Computed values

Ru (#194), free-standing 0.7 nm thick (10-10) film, 6-layer slab, Ru-terminated on both sides with an as-cut outer interlayer spacing of 0.78 Å, ordered N adlayer on the top surface at 8.7 atoms/nm²
functional: r²SCAN
remark: this method missed its lab check on elements' work functions; magnetic here, unlike the bulk, perhaps spuriously
average work function of the top and bottom surfaces: 5.21 eV

I-covered TiN(100) surface with N/Ti termination (atomic I adlayer), 1.07 nm² surface supercell
functional: rev-vdW-DF2
work function for an areal density of 6.5 adsorbates per nm²: 5.56 eV
average Bader charge per adsorbate at a coverage of 6.5 nm⁻²: -0.37 e
work function for an areal density of 7.5 adsorbates per nm²: 5.45 eV
average Bader charge per adsorbate at a coverage of 7.5 nm⁻²: -0.33 e
work function for an areal density of 8.4 adsorbates per nm²: 5.35 eV
average Bader charge per adsorbate at a coverage of 8.4 nm⁻²: -0.31 e

RuAl (#221), free-standing 2.95 nm thick (110) film, thickness: 14 atomic layers, adsorbate: H (ordered, top side only), coverage: 7.9 atoms/nm²
functional: RPBE on rescaled r²SCAN geometries
remark: this method missed its lab check on elements' work functions
average work function of the top and bottom surfaces: 4.69 eV

coherently strained Au film on bare TiC(100), 2 ML film
functional: r²SCAN+rVV10
surface work function: 4.70 eV
d_min(first layer–C_sub): 2.13 Å
first-layer Bader charge per atom: -0.07 e
top-layer spin magnetic moment per atom (Hirshfeld, absolute value): 0.00 Bohr magnetons
surface-layer d-band centre with respect to the Fermi level: -3.54 eV

copper (110) surface, bare before adsorption, with 11.2 × 10¹⁴ H atoms/cm² adsorbed, surface unit cell of 0.72 nm²
functional: r²SCAN+rVV10
remark: this method missed its lab check on level shifts
surface work function: 5.25 eV
work-function difference, modified minus unmodified surface: 0.71 eV

aluminum (110) surface, bare before adsorption, with 4.4 × 10¹⁴ F atoms/cm² adsorbed, surface unit cell of 0.90 nm²
functional: r²SCAN+rVV10
remark: a rebuilt layer, which a real surface needn't reach; this method missed its lab check on level shifts
surface work function: 4.95 eV
work-function difference, modified minus unmodified surface: 0.78 eV

an adlayer of AlF on Mo(321), 1.11 nm² cell
functional: rev-vdW-DF2
remark: lies above a mixture of thinner and denser layers in rev-vdW-DF2
work function for an areal density of 11.7 adsorbates per nm²: 5.60 eV
average Bader charge per adsorbate at a coverage of 11.7 nm⁻²: 0.35 e

pseudomorphic Ir on Au(100), 2 monolayers
functional: r²SCAN+rVV10
surface work function: 5.90 eV
d_min(first layer–Au_sub): 2.86 Å
first-layer Bader charge per atom: 0.10 e
top-layer spin magnetic moment per atom (Hirshfeld, absolute value): 0.21 Bohr magnetons
surface-layer d-band centre with respect to the Fermi level: -2.10 eV

pseudomorphic Co on Re(0001), 1 monolayer
functional: r²SCAN+rVV10
surface work function: 4.43 eV
d_min(first layer–Re_sub): 2.53 Å
first-layer Bader charge per atom: -0.01 e
top-layer spin magnetic moment per atom (Hirshfeld, absolute value): 1.82 Bohr magnetons
surface-layer d-band centre with respect to the Fermi level: -1.55 eV

NH3 adlayer on the Co/Si-terminated CoSi(100) surface, 1.17 nm² surface supercell
functional: rev-vdW-DF2
work function for an areal density of 0.9 adsorbates per nm²: 4.02 eV
average Bader charge per adsorbate at a coverage of 0.9 nm⁻²: 0.13 e
work function for an areal density of 3.4 adsorbates per nm²: 2.52 eV
average Bader charge per adsorbate at a coverage of 3.4 nm⁻²: 0.07 e
work function for an areal density of 5.1 adsorbates per nm²: 2.23 eV
average Bader charge per adsorbate at a coverage of 5.1 nm⁻²: 0.02 e

Ag (#225), free-standing 1.03 nm diameter [110] nanowire, 14 atoms in one repeat length
functional: r²SCAN
remark: this method missed its lab check on elements' work functions
Φ: 4.18 eV

adlayer of CoCp on Co/Si-terminated CoSi2(110), 1.21 nm² surface supercell
functional: rev-vdW-DF2
remark: lies above a mixture of thinner and denser layers in rev-vdW-DF2
work function for an areal density of 4.1 adsorbates per nm²: 4.38 eV
average Bader charge per adsorbate at a coverage of 4.1 nm⁻²: -0.62 e

Rh (#225), free-standing 1.71 nm thick (100) film, number of atomic layers N = 9
functional: r²SCAN
remark: this method missed its lab check on elements' work functions
Φ: 5.07 eV

Ir (#225), free-standing 0.44 nm thick (111) film, number of atomic layers N = 2
functional: r²SCAN
remark: this method missed its lab check on elements' work functions
Φ: 5.46 eV

MoP (#187), free-standing 2.39 nm thick (0001) film, atomic layers: 15, termination: Mo on both faces
functional: RPBE on rescaled r²SCAN geometries
remark: this method missed its lab check on elements' work functions
Φ: 3.92 eV

NiAl (#221), free-standing 0.74 nm thick (111) film, 9-atomic-layer slab, Al termination on both surfaces, ordered H overlayer adsorbed on the upper one at a coverage of 7.1 atoms/nm²
functional: RPBE on rescaled r²SCAN geometries
remark: this method missed its lab check on elements' work functions
average work function of the top and bottom surfaces: 4.11 eV

adsorbed atomic silicon on Si-terminated Mo3Si(110), 1.35 nm² surface supercell
functional: rev-vdW-DF2
work function for an areal density of 0.7 adsorbates per nm²: 4.75 eV
average Bader charge per adsorbate at a coverage of 0.7 nm⁻²: -0.14 e
work function for an areal density of 3.0 adsorbates per nm²: 4.78 eV
average Bader charge per adsorbate at a coverage of 3.0 nm⁻²: -0.12 e
work function for an areal density of 5.9 adsorbates per nm²: 4.85 eV
average Bader charge per adsorbate at a coverage of 5.9 nm⁻²: -0.12 e

N(CH3)2 adlayer on the Si-terminated HfSi(210) surface (b < c < a), 1.07 nm² surface supercell
functional: rev-vdW-DF2
remark: the surface itself rearranges; a forced packing, past saturation
work function for an areal density of 7.5 adsorbates per nm²: 3.21 eV
average Bader charge per adsorbate at a coverage of 7.5 nm⁻²: -0.65 e

one W atom on free-standing pristine graphene, at 2% biaxial tension, where it lands, in a periodic sheet of 72 atoms
functional: r²SCAN+rVV10
work function on the adatom side of the sheet: 4.24 eV

pseudomorphic Zn on Nb(100), 3 monolayers
functional: r²SCAN+rVV10
surface work function: 3.75 eV
d_min(first layer–Nb_sub): 2.76 Å
first-layer Bader charge per atom: -0.34 e
top-layer spin magnetic moment per atom (Hirshfeld, absolute value): 0.00 Bohr magnetons

adlayer of MeCp on Hf/N-terminated HfN(100), 1.03 nm² surface supercell
functional: rev-vdW-DF2
remark: the program warned about an electronic state
work function for an areal density of 2.9 adsorbates per nm²: 3.48 eV
average Bader charge per adsorbate at a coverage of 2.9 nm⁻²: -0.65 e
work function for an areal density of 3.9 adsorbates per nm²: 3.81 eV
average Bader charge per adsorbate at a coverage of 3.9 nm⁻²: -0.62 e

SiH3(ads) layer on ScSi(010) (Sc/Si-term., c < a < b), 1.16 nm² surface supercell
functional: rev-vdW-DF2
work function for an areal density of 6.0 adsorbates per nm²: 4.63 eV
average Bader charge per adsorbate at a coverage of 6.0 nm⁻²: -0.42 e
work function for an areal density of 6.9 adsorbates per nm²: 5.16 eV
average Bader charge per adsorbate at a coverage of 6.9 nm⁻²: -0.49 e
work function for an areal density of 7.7 adsorbates per nm²: 4.60 eV
average Bader charge per adsorbate at a coverage of 7.7 nm⁻²: -0.41 e

pseudomorphic Al overlayer on Ag(100), 1-ML overlayer
functional: r²SCAN+rVV10
surface work function: 4.66 eV
d_min(first layer–Ag_sub): 2.83 Å
first-layer Bader charge per atom: 0.39 e
top-layer spin magnetic moment per atom (Hirshfeld, absolute value): 0.00 Bohr magnetons

adsorbed NO on the (110) surface of tungsten, 1.14 nm² surface supercell
functional: rev-vdW-DF2
work function for an areal density of 7.0 adsorbates per nm²: 6.36 eV
average Bader charge per adsorbate at a coverage of 7.0 nm⁻²: -1.24 e
work function for an areal density of 8.8 adsorbates per nm²: 6.28 eV
average Bader charge per adsorbate at a coverage of 8.8 nm⁻²: -0.99 e
work function for an areal density of 10.5 adsorbates per nm²: 6.67 eV
average Bader charge per adsorbate at a coverage of 10.5 nm⁻²: -0.94 e